| Compound | Symmetry | Case | Theory | Remark | Result |
|---|---|---|---|---|---|
| β-gallium sesquioxide | C2/m | Ti dopant on a Ga site adjacent to a Li dopant on a Ga site (Ti(Ga)–Li(Ga)), charge 0, spin 1/2, on the Ga site with 4 O at a mean 1.84 Å and the Ga site with 6 O at a mean 2.00 Å, about C1 symmetry, nucleus: O with 2 Ga at 1.89 to 2.01 Å and 1 Li at 1.95 Å, with the most spin | DD-PBE0 on HSE06 geometries | - | isotropic ¹⁷O hyperfine coupling a -60.8 MHz; axial ¹⁷O hyperfine coupling b (A∥ = a + 2b) -128 MHz; quadrupole coupling eQVzz/h of ¹⁷O -12.8 MHz; net spin on the atom (in its Voronoi cell) 0.843 electrons |
| fluorinated bixbyite Y2O3(111) slab with 3.1 bridge-site F atoms per nm² of surface | - | O atom (in C5H7O2; bonded to C, and to Y of the surface) of reacted acetylacetone (enol) (split into C5H7O2 (on Y) and H (on O)), surface coverage 0.52 nm⁻² | HSE06 ΔSCF on r2SCAN+rVV10 geometries | not checked against measurements; other products may be lower | core-level O 1s binding-energy shift (relative to O bonded to C in gaseous Hacac) -0.97 eV |
| amorphous phase of As2Se3 | - | reaction Se-Se + HCl → Se-Cl + H-Se of one molecule with one Se-Se bond, at one 2.35 Å bond picked for a low transition state and for a low product, with the attacked Se bonded to 1 Se and 1 As, and the leaving Se to 1 Se and 1 As at an angle of 92° to the bond | PBE0-D3(BJ) on r2SCAN+rVV10 geometries | the same calculation in r2SCAN+rVV10 missed its lab check on reaction energies; a learned potential made the glass | reaction energy (from the free gas and the empty glass, negative if favourable) 0.21 eV |
| baddeleyite-type hafnium(IV) oxide | - | Nb dopant on a Hf site adjacent to a La dopant on a Hf site (Nb(Hf)–La(Hf)), charge +1, spin 1/2, about C1 symmetry, nucleus: Nb with 7 O at 1.87 to 2.27 Å, part of the defect, 4.62 Å from the atom with the most spin | r2SCAN on HSE06 geometries | transition-metal guests' couplings missed their lab check; in a test radical the isotropic part was over 25% off the all-electron value | isotropic ⁹³Nb hyperfine coupling a -0.38 MHz; axial ⁹³Nb hyperfine coupling b (A∥ = a + 2b) 0.19 MHz |
| gaseous InCl2(hmds) | - | name: (bis(trimethylsilyl)amido)dichloroindium | G0W0@ωB97X-D3(BJ)//ωB97X-D3(BJ) | not checked against measurements | binding energy of occupied level 14 (counted from the highest, with levels of like energy grouped) 15.6 eV; binding energy of occupied level 15 (counted from the highest, with levels of like energy grouped) 16.8 eV; binding energy of occupied level 16 (counted from the highest, with levels of like energy grouped) 22.3 eV; binding energy of occupied level 17 (counted from the highest, with levels of like energy grouped) 22.7 eV; binding energy of occupied level 18 (counted from the highest, with levels of like energy grouped) 23.2 eV; binding energy of occupied level 19 (counted from the highest, with levels of like energy grouped) 23.8 eV |
| hexagonal La2O3(0001) hydroxylated to 10.0 OH/nm² | - | reaction O-H* + AlEt3 → O-AlEt2* + C2H6 (first ligand exchange), in-plane supercell area 1.20 nm² | r2SCAN+rVV10 | - | length of the new Al-O bond in the product 1.76 Å |
| Hf(C3H2O4)2(OH)2²⁻ ion in water solution | - | octahedral, singlet, ligand bound by 4 carboxyl O; ligand, in any protonation state: malonate | B3LYP-D4/C-PCM with 12 explicit outer waters | - | mean bond length from Hf to the ligand's carboxyl O 2.147 Å; mean bond length from Hf to hydroxide 2.023 Å; number of hydrogen bonds donated to the outer waters 2; number of hydrogen bonds accepted from the outer waters 9 |
| Zr-N bond-breaking reaction in wet etching of an oxidized zirconium nitride surface (modeled as the cluster ZrF3-NH2) by aqueous HF | - | 3 extra explicit H2O, [etchant] = 1 M, incoming ligand coordinates to the metal first | ωB97M-V/SMD//B3LYP-D4 | this method missed its lab check; the change with temperature is unreliable; the metal has fewer neighbors than in many solids, so may react far more easily than its film; the metal may hold too few waters; ωB97M-V's barriers on metals are below measured ones | Gibbs energy barrier at 80 °C (largest rise from the reactants or any minimum reached first) 42.5 kJ/mol; log10 of the Eyring rate per bond in s⁻¹ (80 °C, 1 mol/L of etchant) 6.6 |
| the reaction BH3* + I* → BH2* + HI* on Mo(321) precovered with 6.3 I per nm² | - | 1.11 nm² cell | harmonic transition-state theory on RPBE//rev-vdW-DF2 | an adsorbed state may be short-lived; the barrier may be too high, as the path starts above the reactants' lowest state; the layer rearranges into a higher form than its reference, and a lower one may exist | log10 of the backward rate constant in s⁻¹ (300 °C, per site at unit coverages) 5.7 |
| hafnium zirconate (HfZrO4) | Pc | Ti dopant on a Hf site adjacent to an Al dopant on a Zr site (Ti(Hf)–Al(Zr)), polar orthorhombic phase, Hf and Zr in alternate (001) planes, charge -2, spin 1/2, about C1 symmetry, nucleus: Hf with 7 O at 2.02 to 2.31 Å, 3.78 Å from the atom with the most spin | r2SCAN on HSE06 geometries | - | net spin on the atom (in its Voronoi cell) 0.003 electrons |
| amorphous In-Zn mixed oxide with a molar In-to-Zn ratio of 1:2 | - | In atom (bonded to 6 O; 3.95 Å from the defect) at an O vacancy with one H 2.4 Å away (charge -1; as H on metal; the missing O was bonded to 2 In and 2 Zn; the metals nearest to the vacant site are In at 1.8 Å, Zn at 2.2 Å, In at 2.4 Å, Zn at 2.4 Å and Zn at 3.5 Å) | LAK on r2SCAN geometries | such values missed their lab check, which had only other elements; a learned potential made the glass; it may ionize in a larger cell; metals trap two of the electrons, and in HSE06 such forms are almost never as stable as charge +1 | quadrupole coupling C_Q of ¹¹⁵In 190 MHz |
| Ti–O bond cleavage in Ti(OH)3-OTi(OH)3 (a cluster model of TiO2) by OH⁻ in aqueous solution | - | hydrolysis in 1 M etchant with 6 extra explicit solvent waters | r2SCAN-D4/SMD//B3LYP-D4 | this method missed its lab check; the metal has fewer neighbors than in many solids, so may react far more easily than its film; the metal may hold too few waters; ωB97M-V's barriers on metals are below measured ones; forms with a further bridge, which can be much lower, were left out | Gibbs energy barrier at 25 °C (largest rise from the reactants or any minimum reached first) 38.4 kJ/mol; log10 of the Eyring rate per bond in s⁻¹ (25 °C, 1 mol/L of etchant) 6.1 |